* Br4SrZn in I4_1/a, No. 88: r2SCAN + spin-orbit coupling E_g (r2SCAN+SOC) 3.96 eV
* Bi6Cr2O15 in Ccc2, No. 37: r2SCAN + spin-orbit coupling E_g (r2SCAN+SOC) 2.57 eV
* Nb2Ir2GaBi in I-42d: r2SCAN + spin-orbit coupling E_g (r2SCAN+SOC) 0.68 eV
* Ge2O8PaSc in I-4m2, No. 119: r2SCAN + spin-orbit coupling E_g (r2SCAN+SOC) 3.29 eV
* BaAgSeI in R-3m: r2SCAN + spin-orbit coupling E_g (r2SCAN+SOC) 1.81 eV
* Br6LiNa5 in C2/m, No. 12: r2SCAN + spin-orbit coupling E_g (r2SCAN+SOC) 4.99 eV
* Sc2GeO5 in C2/c: r2SCAN + spin-orbit coupling E_g (r2SCAN+SOC) 5.04 eV
* GaOPS3 in P1, No. 1: r2SCAN + spin-orbit coupling E_g (r2SCAN+SOC) 3.35 eV
* BaSr2(AsO4)2 in R-3m: r2SCAN + spin-orbit coupling E_g (r2SCAN+SOC) 4.97 eV
* Ba4P4Si in P-43n, No. 218: r2SCAN + spin-orbit coupling E_g (r2SCAN+SOC) 1.33 eV
* AgCuGaInTe4 in I-4, No. 82: r2SCAN + spin-orbit coupling E_g (r2SCAN+SOC) 0.42 eV
* yttrium thiophosphate in P2_1/c, No. 14: r2SCAN + spin-orbit coupling E_g (r2SCAN+SOC) 2.48 eV